Relaxed structures from a DFT study of an O vacancy near the interface of amorphous SiO2 on β-Ga2O3(010)

They can include metastable forms and reference structures, such as a clean host or a free molecule. Learned potentials proposed many of the starting structures, and made any amorphous part.

A periodic cell (Ga64O175Si40), relaxed in r2SCAN:
279
Lattice="12.2476 0 0 -2.7362 11.2917 0 0 0 24.9266" pbc="T T T"
O 1.214 3.109 0.161
O 8.721 5.123 0.345
Ga 9.79 6.706 0.431
O 9.915 2.714 0.467
Ga 6.721 5.131 0.53
O 7.659 10.506 0.539
Ga 0.2 4.535 0.627
Ga 4.084 0.914 0.681
O 5.246 4.195 0.747
O 6.09 1.339 0.81
O 4.588 7.045 0.788
O 8.406 8.057 0.755
O 3.944 9.615 0.786
O 1.108 6.105 0.882
O 2.186 0.663 1.026
O 0.556 8.796 0.984
Ga 5.544 10.362 0.975
Ga -2.199 11.226 1.012
Ga 2.871 6.41 1.208
O -1.511 6.813 2.02
O -0.74 4.125 2.213
Ga 0.399 7.45 2.206
Ga 2.867 9.544 2.219
O -2.241 9.783 2.179
O -0.031 1.187 2.329
Ga 4.449 3.833 2.271
O 6.917 5.911 2.285
O 6.319 8.947 2.34
Ga 7.068 1.537 2.392
O 3.757 2.134 2.354
O 7.813 3.225 2.383
Ga 9.728 3.396 2.419
Ga 5.649 7.222 2.403
O 1.757 10.961 2.36
O 8.349 0.203 2.481
Ga 1.856 1.782 2.474
O 3.147 5.131 2.495
O 2.428 7.708 2.51
Ga 8.259 9.082 2.468
O 9.22 4.83 3.734
Ga 9.854 6.572 3.664
Ga -1.09 9.939 3.689
Ga 11.216 0.896 3.818
Ga 0.256 4.305 3.783
Ga 7.225 4.581 3.761
O 0.86 6.057 3.839
O 8.574 7.884 3.84
O 0.046 8.518 3.769
O 3.949 9.654 3.823
O 2.248 0.406 3.897
Ga 4.278 0.681 3.892
O 6.097 1.31 3.919
O 9.995 2.265 3.874
O 1.51 2.973 3.871
O 5.403 3.995 3.861
O 4.713 6.94 3.929
Ga 5.77 10.232 3.923
O 7.81 10.44 3.858
Ga 2.862 6.33 3.996
O -1.456 6.741 5.242
O -0.717 4.055 5.329
Ga 0.369 7.358 5.33
O -2.07 9.702 5.272
O 8.352 0.093 5.436
O -0.092 1.107 5.393
Ga 7.117 1.449 5.431
Ga 1.756 1.695 5.376
O 3.747 1.972 5.369
O 7.731 3.197 5.365
Ga 9.7 3.442 5.404
Ga 4.372 3.737 5.373
O 3.138 5.106 5.442
O 6.98 5.702 5.358
Ga 5.767 7.068 5.437
O 2.355 7.63 5.41
O 6.335 8.853 5.365
Ga 8.339 9.118 5.372
Ga 2.984 9.394 5.355
O 1.727 10.731 5.403
Ga 0.328 4.225 6.837
O 9.17 4.777 6.79
Ga 9.809 6.536 6.777
O 8.551 7.882 6.82
Ga -1.08 9.849 6.825
O 2.26 0.326 6.883
Ga 4.255 0.585 6.932
Ga 11.141 0.896 6.921
O 6.085 1.18 6.93
O 9.929 2.269 6.921
O 1.544 2.854 6.871
O 5.341 3.886 6.939
Ga 7.186 4.476 6.862
O 0.9 5.99 6.89
O 0.111 8.466 6.881
O 3.982 9.564 6.906
Ga 5.831 10.147 6.898
O 7.837 10.406 6.877
Ga 2.899 6.271 6.965
O 4.768 6.864 6.965
Ga 1.76 1.593 8.336
O 8.361 0.065 8.405
O -0.075 1.024 8.446
O 3.75 1.881 8.412
O 7.672 3.124 8.393
Ga 9.69 3.486 8.42
O -0.666 3.985 8.357
O -1.515 6.637 8.363
Ga 0.317 7.229 8.424
O 2.365 7.573 8.41
O 6.356 8.819 8.403
Ga 8.359 9.045 8.359
Ga 2.983 9.327 8.447
O -2.068 9.626 8.37
Ga 7.064 1.357 8.472
Ga 4.337 3.667 8.501
O 3.158 5.075 8.467
O 6.928 5.588 8.474
Ga 5.793 7.037 8.502
O 1.73 10.672 8.486
Ga 9.393 5.921 9.568
O 8.54 7.671 9.742
O 1.556 2.786 9.791
O 10.077 2.279 9.948
Ga 0.35 4.162 9.857
Ga 7.036 4.291 9.941
O 0.935 5.902 9.945
Ga -1.066 9.692 9.917
Ga 5.86 10.149 9.853
O 7.821 10.385 9.873
O 2.257 0.188 9.954
Ga 4.224 0.587 9.989
Ga 11.194 0.831 10.005
O 6.08 1.093 10.016
Ga 2.903 6.302 9.952
O 4.773 6.986 10.004
O 0.019 8.263 9.987
O 4 9.619 9.958
O 5.255 3.762 10.109
O 7.871 3.153 11.19
Ga 1.823 1.727 11.326
O 2.432 7.594 11.321
Ga 8.231 8.624 11.292
O 3.688 1.788 11.382
O 9.91 9.583 11.359
O 8.292 0.102 11.457
Ga 7.093 1.531 11.519
Ga 9.775 3.381 11.475
O -0.503 3.764 11.451
O 3.574 5.258 11.464
O 6.931 5.648 11.474
Ga 3.08 9.266 11.547
O 0.093 0.859 11.604
O 9.533 5.339 11.568
Ga 5.166 6.297 11.649
Ga 0.642 7.145 11.623
O 6.414 9.076 11.585
Ga 3.959 3.538 11.736
O 1.604 10.39 11.781
O 1.868 3.255 12.461
Si 8.275 5.934 12.459
Si -2.249 10.778 12.462
Si 5.637 10.161 12.576
O 8.419 7.498 12.694
O -0.063 8.478 12.664
Si 0.488 4.111 12.768
O 0.617 5.695 12.784
O 4.194 9.601 12.927
O -0.707 11.046 12.875
O 6.021 1.585 12.951
O 9.828 2.357 12.966
Si 0.535 9.921 12.958
O 4.988 6.597 13.408
O 4.884 3.886 13.539
O 9.012 10.409 13.651
O 8.237 5.148 13.853
O 6.434 10.681 13.854
O -0.218 3.387 14.046
Si 5.809 2.57 14.172
Si 10.645 2.581 14.329
Si 4.58 5.388 14.368
O 1.093 9.918 14.478
Si 7.815 10.877 14.662
O 7.199 3.016 14.824
O 3.036 5.367 14.882
O 10.861 1.122 15.037
Si 8.32 4.142 15.115
O 4.907 1.934 15.331
O 9.763 3.488 15.338
O 5.618 5.342 15.581
O 1.33 7.421 15.58
Si 1.284 9.045 15.828
O 7.718 9.891 15.924
Si 2.34 6.235 16.085
O 7.125 7.357 16.418
O 7.984 4.911 16.489
O 5.214 9.142 16.546
O 2.699 9.477 16.474
Si 6.682 5.84 16.693
O 3.615 7.013 16.742
Si 6.785 8.885 16.781
Si 4.578 2.064 16.898
O 0.169 9.441 16.938
O 3.078 1.495 17.042
O 1.605 5.218 17.138
Si 3.843 8.572 17.153
O 4.631 3.608 17.398
O 5.591 1.233 17.86
O 6.09 5.608 18.186
O 0.805 1.895 18.321
O 10.525 2.206 18.41
O 7.001 9.081 18.352
O 8.746 11.015 18.429
Si 2.323 1.393 18.462
O 7.972 2.03 18.524
Si 0.005 9.669 18.537
Si 5.225 4.351 18.726
Si 1.063 5.453 18.673
O -0.549 5.382 18.781
O 3.725 8.575 18.775
Si 11.716 1.253 18.92
O -0.461 11.155 18.925
O 1.579 6.95 18.957
O -1.145 8.647 19.004
Si 6.488 1.752 19.114
Si 9.243 2.699 19.259
Si 7.844 10.005 19.339
O 9.356 4.301 19.414
O 1.36 9.451 19.396
O 3.099 2.326 19.523
O 6.03 3.24 19.584
Si 2.366 8.199 19.589
O 4.057 4.822 19.729
O 1.573 4.426 19.831
Si 10.534 5.296 19.907
O 9.811 6.708 20.126
Si 10.147 8.269 20.232
O 8.76 9.055 20.236
O 6.389 0.715 20.343
Si 2.968 3.746 20.307
O 6.895 10.841 20.344
O 11.652 1.174 20.557
O 9.247 2.11 20.77
O 2.653 7.824 21.118
Si 10.163 0.844 21.198
O -1.022 4.911 21.34
O -1.398 8.666 21.632
Si 5.727 0.391 21.795
O 4.211 0.935 21.819
O 3.202 3.406 21.871
O 3.208 10.116 22.126
Si 2.849 8.593 22.52
O 10.083 0.577 22.74
Si 3.42 2.011 22.767
Si 11.09 4.245 22.789
O 6.536 1.216 22.926
O -0.23 2.927 22.858
O 1.898 1.45 22.982
O 9.519 3.818 22.962
O 4.08 7.767 23.235
Si -1.887 8.734 23.156
O 8.812 9.314 23.338
O 1.51 8.45 23.419
O 10.312 7.262 23.763
Si 0.76 2.129 23.865
O 6.38 6.301 24.048
O -0.88 9.699 23.974
O 4.066 2.216 24.202
O -0.903 5.021 24.198
Si 5.288 7.454 24.23
O 6.215 8.842 24.316
Si 6.994 1.553 24.397
O 7.482 3.125 24.386
O 1.521 10.799 24.449
O -0.166 0.908 24.51
Ga 10.185 0.951 24.477
Si 8.987 3.712 24.46
Si 0.7 9.449 24.461
Si 7.812 9.11 24.566
O 8.318 0.625 24.752

A periodic cell (Ga64O175Si40), relaxed in r2SCAN:
279
Lattice="12.2476 0 0 -2.7362 11.2917 0 0 0 24.9266" pbc="T T T"
O 1.225 3.123 0.152
O 8.739 5.146 0.339
Ga 9.792 6.738 0.442
O 9.933 2.743 0.461
Ga 6.731 5.139 0.523
O 7.654 10.523 0.542
Ga 0.217 4.558 0.607
Ga 4.104 0.932 0.68
O 6.101 1.365 0.818
O 5.254 4.21 0.753
O 4.601 7.063 0.785
O 8.411 8.081 0.759
O 3.963 9.638 0.793
O 1.12 6.128 0.874
O 2.208 0.684 1.021
O 0.532 8.817 0.984
Ga 5.56 10.387 0.988
Ga -2.17 11.238 1.009
Ga 2.882 6.433 1.204
O -1.503 6.835 2.025
O -0.72 4.148 2.197
Ga 0.409 7.471 2.207
Ga 2.889 9.567 2.228
O -2.23 9.804 2.183
O -0.01 1.205 2.318
Ga 4.457 3.855 2.28
O 6.933 5.931 2.272
O 6.33 8.967 2.346
Ga 7.082 1.56 2.399
O 3.773 2.153 2.356
O 7.828 3.248 2.373
Ga 9.747 3.423 2.405
Ga 5.663 7.24 2.397
O 1.773 10.979 2.363
O 8.358 0.224 2.497
Ga 1.874 1.804 2.467
O 3.153 5.153 2.491
O 2.436 7.734 2.5
Ga 8.268 9.107 2.473
Ga 7.238 4.603 3.741
O 9.24 4.849 3.722
Ga 9.865 6.595 3.668
Ga -1.077 9.964 3.695
Ga 11.235 0.916 3.805
Ga 0.276 4.331 3.767
O 0.867 6.085 3.829
O 8.59 7.911 3.843
O 0.055 8.542 3.771
O 3.958 9.673 3.835
O 2.267 0.431 3.895
Ga 4.292 0.702 3.895
O 6.108 1.336 3.924
O 10.015 2.285 3.854
O 1.528 2.997 3.861
O 5.413 4.02 3.868
O 4.722 6.96 3.919
Ga 5.78 10.25 3.936
O 7.822 10.464 3.861
Ga 2.87 6.354 3.992
O -1.447 6.763 5.246
O 7.753 3.222 5.345
O -0.695 4.074 5.313
O 7.01 5.739 5.32
Ga 0.374 7.386 5.332
O -2.053 9.734 5.28
O 8.354 0.11 5.449
O -0.061 1.123 5.375
Ga 7.131 1.476 5.434
Ga 1.776 1.729 5.367
O 3.76 2.001 5.378
Ga 9.724 3.461 5.378
Ga 4.386 3.768 5.391
O 3.136 5.124 5.433
Ga 5.775 7.087 5.428
O 2.358 7.652 5.407
O 6.343 8.872 5.367
Ga 8.354 9.139 5.379
Ga 2.988 9.416 5.366
O 1.737 10.759 5.411
Ga 0.331 4.257 6.83
Ga 7.211 4.519 6.818
O 9.213 4.779 6.779
Ga 9.809 6.553 6.778
O 8.573 7.912 6.823
Ga -1.065 9.886 6.835
O 2.286 0.366 6.901
Ga 4.271 0.624 6.939
Ga 11.178 0.894 6.899
O 6.092 1.219 6.93
O 9.968 2.264 6.88
O 1.549 2.889 6.863
O 5.368 3.928 6.944
O 0.895 6.019 6.884
O 4.764 6.878 6.944
O 0.115 8.494 6.887
O 3.98 9.58 6.919
Ga 5.832 10.158 6.91
O 7.842 10.421 6.872
Ga 2.901 6.287 6.958
Ga 1.783 1.66 8.323
O 7.74 3.119 8.334
O 8.345 0.071 8.416
O -0.043 1.046 8.426
Ga 9.726 3.45 8.372
O -0.66 4.003 8.358
O 3.124 5.071 8.442
O 7.041 5.684 8.357
O -1.516 6.64 8.367
Ga 0.315 7.249 8.421
O 2.357 7.59 8.412
O 6.352 8.821 8.408
Ga 8.36 9.063 8.372
O -2.06 9.647 8.372
Ga 7.07 1.377 8.472
O 3.773 1.954 8.458
Ga 5.793 7.031 8.486
Ga 2.984 9.347 8.465
O 1.758 10.723 8.498
Ga 4.41 3.753 8.562
Ga 9.406 5.95 9.58
O 1.522 2.768 9.838
Ga 7.264 4.339 9.839
O 8.571 7.695 9.756
O 7.822 10.415 9.816
O 10.117 2.3 9.928
Ga 0.337 4.161 9.876
O 0.901 5.904 9.947
Ga 2.881 6.293 9.934
Ga -1.072 9.687 9.923
Ga 5.872 10.152 9.862
O 2.276 0.181 9.966
Ga 4.236 0.653 9.99
Ga 11.204 0.832 9.97
O 6.071 1.182 10.017
O 5.451 4.049 10.049
O 4.765 6.889 9.982
O 0.026 8.272 9.99
O 4.01 9.601 9.977
O 7.924 3.142 11.171
Ga 1.795 1.611 11.291
O 2.435 7.546 11.328
Ga 8.236 8.564 11.338
O 3.654 1.808 11.427
O 3.459 5.053 11.351
O 7.094 5.657 11.39
Ga 5.216 5.799 11.4
O 9.896 9.56 11.362
O 8.268 0.108 11.463
Ga 7.097 1.562 11.526
Ga 9.793 3.361 11.49
O -0.493 3.723 11.478
O 0.063 0.821 11.608
O 9.643 5.333 11.599
Ga 0.644 7.126 11.62
O 6.475 9.132 11.589
Ga 3.112 9.206 11.573
O 1.633 10.348 11.81
Ga 3.552 3.472 12.15
Si 8.352 5.909 12.458
Si -2.267 10.744 12.472
O 1.759 3.114 12.616
Si 5.652 10.171 12.581
O 8.486 7.468 12.745
O -0.062 8.445 12.676
Si 0.418 4.096 12.822
O 0.657 5.66 12.783
O -0.714 11.019 12.85
O 4.23 9.564 12.944
O 6.042 1.555 12.972
O 9.824 2.333 12.985
Si 0.538 9.893 12.957
O 5.026 6.337 13.153
O 4.745 3.768 13.673
O 9.018 10.382 13.68
O 8.258 5.078 13.826
O 6.44 10.703 13.864
O -0.31 3.454 14.116
Si 5.774 2.481 14.219
Si 4.584 5.382 14.333
Si 10.598 2.564 14.368
O 1.054 9.918 14.492
Si 7.818 10.873 14.678
O 7.106 3.044 14.884
O 3.039 5.433 14.851
O 10.889 1.112 15.054
Si 8.277 4.127 15.128
O 4.924 1.757 15.362
O 9.678 3.404 15.394
O 5.611 5.445 15.548
O 1.308 7.432 15.593
Si 1.256 9.055 15.843
O 7.705 9.911 15.954
Si 2.337 6.259 16.082
O 7.97 4.95 16.474
O 7.129 7.394 16.464
O 5.19 9.161 16.54
O 2.672 9.495 16.482
Si 6.671 5.877 16.688
O 3.601 7.037 16.752
Si 6.759 8.918 16.807
Si 4.585 1.986 16.917
O 0.143 9.446 16.954
O 3.07 1.463 17.059
O 1.618 5.22 17.126
Si 3.822 8.597 17.16
O 4.679 3.555 17.346
O 5.577 1.175 17.911
O 6.068 5.597 18.166
O 0.794 1.885 18.321
O 10.514 2.175 18.398
O 6.935 9.127 18.381
Si 2.308 1.376 18.476
O 7.962 2.026 18.515
O 8.752 10.992 18.468
Si -0.024 9.66 18.555
Si 5.223 4.323 18.689
Si 1.069 5.45 18.662
O -0.544 5.385 18.759
O 3.707 8.602 18.782
Si 11.711 1.24 18.929
O 1.587 6.944 18.958
O -1.18 8.638 19.004
O -0.487 11.144 18.954
Si 6.492 1.736 19.132
Si 9.24 2.69 19.244
O 9.367 4.293 19.381
O 1.329 9.438 19.414
Si 7.824 10 19.372
O 3.092 2.312 19.526
O 6.02 3.228 19.576
Si 2.355 8.202 19.597
O 4.042 4.802 19.672
O 1.567 4.417 19.82
Si 10.543 5.283 19.888
O 9.812 6.686 20.136
Si 10.123 8.251 20.238
O 8.718 9.006 20.242
Si 2.965 3.74 20.293
O 6.423 0.716 20.373
O 6.899 10.847 20.387
O 11.648 1.193 20.566
O 9.239 2.12 20.762
O 2.649 7.828 21.125
Si 10.161 0.867 21.213
O -1.005 4.887 21.312
O -1.415 8.671 21.627
Si 5.743 0.394 21.816
O 4.23 0.946 21.821
O 3.217 3.417 21.858
O 3.216 10.118 22.138
Si 2.853 8.596 22.528
O 10.078 0.619 22.756
Si 3.435 2.026 22.763
Si 11.108 4.245 22.773
O 6.55 1.221 22.945
O -0.224 2.919 22.852
O 1.914 1.462 22.977
O 9.532 3.837 22.953
O 4.086 7.768 23.234
Si -1.881 8.755 23.158
O 8.819 9.338 23.344
O 1.517 8.458 23.43
O 10.325 7.287 23.777
Si 0.773 2.135 23.861
O 6.388 6.307 24.041
O -0.868 9.728 23.955
O 4.082 2.232 24.198
O -0.869 5.038 24.165
Si 5.3 7.462 24.225
O 6.224 8.85 24.304
Si 7.01 1.577 24.409
O 7.495 3.151 24.385
O -0.149 0.912 24.51
Ga 10.201 0.975 24.493
Si 9.002 3.737 24.452
Si 0.705 9.466 24.463
O 1.536 10.81 24.453
Si 7.814 9.13 24.566
O 8.332 0.657 24.775

A periodic cell (Ga64O175Si40, charge +1, net moment 1 μB), relaxed in r2SCAN:
279
Lattice="12.2476 0 0 -2.7362 11.2917 0 0 0 24.9266" pbc="T T T"
O 1.223 3.074 0.166
O 8.73 5.087 0.347
O 9.927 2.684 0.45
Ga 9.8 6.668 0.431
Ga 6.732 5.104 0.524
O 7.675 10.473 0.542
Ga 0.208 4.504 0.615
Ga 4.106 0.903 0.658
O 6.104 1.308 0.8
O 5.263 4.164 0.761
O 4.593 7.01 0.795
O 8.412 8.02 0.756
O 3.948 9.572 0.785
O 1.111 6.075 0.892
O 2.218 0.633 1.014
O 0.608 8.783 1.007
Ga 5.545 10.328 0.961
Ga -2.155 11.171 0.973
Ga 2.878 6.373 1.21
O -1.503 6.779 2.027
O -0.738 4.094 2.201
Ga 0.405 7.418 2.202
Ga 2.862 9.5 2.209
O -2.224 9.749 2.177
O -0.004 1.141 2.296
Ga 4.461 3.804 2.281
O 6.934 5.88 2.292
O 6.327 8.911 2.348
Ga 7.074 1.5 2.385
Ga 1.867 1.754 2.447
O 3.772 2.105 2.362
O 7.822 3.191 2.386
Ga 9.738 3.345 2.373
Ga 5.656 7.186 2.406
O 1.778 10.934 2.357
O 8.347 0.162 2.478
O 3.152 5.094 2.502
O 2.435 7.662 2.529
Ga 8.272 9.045 2.456
Ga 7.236 4.554 3.748
Ga 9.87 6.529 3.672
Ga -1.082 9.91 3.687
Ga 11.234 0.845 3.772
O 10.005 2.207 3.823
Ga 0.26 4.265 3.766
O 9.235 4.777 3.757
O 8.585 7.84 3.834
O 0.039 8.472 3.782
O 3.949 9.607 3.823
O 2.27 0.375 3.892
Ga 4.288 0.65 3.879
O 6.103 1.288 3.919
O 1.521 2.941 3.856
O 5.421 3.974 3.874
O 0.86 6.015 3.862
O 4.73 6.895 3.941
Ga 5.772 10.185 3.908
O 7.822 10.395 3.86
Ga 2.87 6.293 3.996
O -0.054 1.053 5.345
Ga 1.776 1.674 5.348
Ga 9.694 3.394 5.319
O -0.73 4.003 5.311
O -1.479 6.684 5.283
Ga 0.354 7.31 5.325
O -2.059 9.657 5.28
O 8.341 0.04 5.431
Ga 7.124 1.409 5.425
O 3.761 1.948 5.388
O 7.742 3.16 5.381
Ga 4.402 3.708 5.386
O 3.161 5.069 5.449
O 7.026 5.674 5.383
Ga 5.786 7.027 5.443
O 2.358 7.587 5.434
O 6.346 8.814 5.38
Ga 8.35 9.054 5.353
Ga 2.985 9.357 5.352
O 1.738 10.705 5.413
O 9.935 2.119 6.786
Ga 0.296 4.18 6.82
Ga 9.74 6.448 6.798
O 8.547 7.84 6.842
Ga -1.059 9.818 6.821
O 2.264 0.3 6.89
Ga 4.257 0.574 6.925
Ga 11.209 0.807 6.863
O 6.093 1.177 6.941
O 1.518 2.82 6.861
Ga 7.206 4.452 6.882
O 9.192 4.665 6.887
O 0.908 5.929 6.885
Ga 2.919 6.245 6.945
O 0.111 8.415 6.909
O 3.975 9.533 6.918
Ga 5.818 10.116 6.892
O 7.845 10.355 6.879
O 5.368 3.87 6.968
O 4.791 6.834 6.982
Ga 1.756 1.578 8.318
Ga 9.729 3.225 8.251
O -0.74 3.937 8.345
O -1.478 6.494 8.318
Ga 8.34 9.074 8.32
O 8.362 0.06 8.403
O -0.088 0.995 8.438
O 3.741 1.88 8.417
O 7.761 3.121 8.449
Ga 0.357 7.133 8.371
O 2.315 7.579 8.428
O 6.356 8.818 8.439
Ga 2.972 9.329 8.449
O -2.057 9.608 8.373
Ga 7.07 1.358 8.475
Ga 4.322 3.666 8.505
O 3.154 5.079 8.468
O 6.989 5.579 8.517
Ga 5.818 7.019 8.515
O 1.711 10.666 8.512
O 1.509 2.771 9.771
Ga 0.315 4.149 9.83
O 8.584 7.841 9.777
O 10.072 2.29 9.911
O 0.917 5.882 9.916
Ga 2.876 6.308 9.946
Ga -1.104 9.746 9.947
Ga 5.816 10.167 9.868
O 7.784 10.417 9.948
O 2.257 0.197 9.969
Ga 4.227 0.626 9.989
Ga 11.206 0.841 10.018
O 6.082 1.134 10.016
Ga 6.986 4.336 9.968
Ga 10.11 6.827 9.986
O 4.744 7.013 9.99
O 3.968 9.639 9.974
O 5.225 3.784 10.124
O -0.491 7.976 10.132
O 7.885 3.217 11.188
O 9.472 5.42 11.172
Ga 1.821 1.758 11.322
O 2.321 7.664 11.251
Ga 8.166 8.823 11.308
O 3.674 1.833 11.37
Ga 9.784 3.378 11.44
O 6.891 5.696 11.445
O -2.347 9.681 11.393
O 8.252 0.132 11.479
Ga 7.086 1.586 11.523
O -0.538 3.825 11.451
O 3.542 5.319 11.474
O 0.086 0.93 11.632
O 6.339 9.092 11.636
Ga 3.032 9.31 11.556
Ga 5.134 6.368 11.653
Ga 3.927 3.589 11.75
Ga 0.612 7.158 11.751
O 1.555 10.431 11.787
Si 8.306 5.988 12.279
O 1.862 3.312 12.425
Si -2.263 10.858 12.511
O 8.514 7.534 12.552
Si 5.57 10.202 12.611
O -0.071 8.543 12.724
Si 0.474 4.122 12.774
O 5.989 1.646 12.929
O 9.843 2.362 12.932
O 0.57 5.709 12.852
O -0.725 11.115 12.938
O 4.124 9.64 12.95
Si 0.522 9.992 13.011
O 4.98 6.652 13.41
O 4.837 3.934 13.522
O 8.481 5.136 13.623
O 8.95 10.441 13.642
O 6.378 10.711 13.886
O -0.201 3.358 14.032
Si 5.803 2.642 14.149
Si 10.643 2.587 14.313
Si 4.553 5.438 14.363
O 1.105 9.993 14.514
O 7.212 3.161 14.688
Si 7.769 10.905 14.681
O 3.014 5.436 14.869
O 10.835 1.144 15.042
Si 8.378 4.235 14.98
O 4.966 1.986 15.337
O 9.771 3.518 15.296
O 5.601 5.348 15.559
O 1.336 7.486 15.587
Si 1.286 9.106 15.864
O 7.707 9.93 15.943
Si 2.347 6.299 16.096
O 8.038 5.066 16.308
O 7.036 7.416 16.357
O 2.696 9.536 16.515
Si 6.686 5.881 16.636
O 5.207 9.255 16.618
O 3.636 7.079 16.728
Si 6.77 8.931 16.806
Si 4.607 2.084 16.904
O 3.106 1.513 17.034
O 0.165 9.485 16.965
O 1.627 5.262 17.134
Si 3.843 8.632 17.189
O 4.662 3.626 17.401
O 5.614 1.241 17.856
O 6.177 5.584 18.145
O 0.827 1.914 18.321
O 10.548 2.195 18.401
O 7.065 9.05 18.368
O 8.789 11.009 18.44
Si 2.35 1.424 18.46
O 7.997 2.028 18.509
Si 0.015 9.703 18.57
Si 5.281 4.36 18.721
Si 1.084 5.481 18.673
O -0.525 5.381 18.779
O 3.728 8.595 18.807
Si 11.746 1.253 18.922
O 1.571 6.992 18.938
O -0.436 11.194 18.949
O -1.131 8.676 19.03
Si 6.518 1.749 19.111
Si 9.268 2.697 19.247
O 9.381 4.302 19.392
O 1.37 9.48 19.428
Si 7.885 10.001 19.354
O 3.135 2.367 19.504
O 6.07 3.24 19.583
Si 2.363 8.216 19.61
O 4.12 4.851 19.726
O 1.626 4.474 19.829
Si 10.555 5.295 19.901
O 9.842 6.711 20.131
O 6.414 0.704 20.333
Si 3.018 3.782 20.3
Si 10.173 8.272 20.257
O 8.788 9.064 20.278
O 6.915 10.846 20.33
O 11.671 1.18 20.558
O 9.265 2.115 20.76
O 2.641 7.797 21.128
Si 10.178 0.847 21.189
O -1.005 4.894 21.333
O -1.365 8.657 21.659
Si 5.741 0.373 21.78
O 4.233 0.939 21.802
O 3.24 3.419 21.862
O 3.2 10.094 22.111
Si 2.847 8.575 22.525
O 10.086 0.572 22.73
Si 3.445 2.017 22.75
Si 11.101 4.228 22.781
O 6.558 1.18 22.919
O -0.222 2.909 22.86
O 9.527 3.807 22.949
O 1.923 1.453 22.963
O 4.079 7.751 23.243
Si -1.874 8.714 23.175
O 8.821 9.286 23.344
O 1.506 8.43 23.425
O 10.328 7.238 23.773
Si 0.776 2.105 23.853
O -0.886 9.677 24.028
O 6.383 6.28 24.052
O 4.088 2.208 24.19
O -0.897 4.999 24.196
Si 5.288 7.429 24.234
O 6.218 8.818 24.328
Si 7.013 1.521 24.387
O 7.494 3.095 24.379
Si 8.996 3.685 24.443
O 1.535 10.78 24.438
O -0.14 0.869 24.489
Ga 10.208 0.912 24.469
Si 0.714 9.431 24.473
Si 7.819 9.077 24.568
O 8.335 0.594 24.753
